DFT results

Task: estimate the hybrid DFT (HSE06) result for a random alloy of Cu2Cd0.5Zn0.5GeS4 in Pmn21.
Answer: calculated bandgap energy 1.74 eV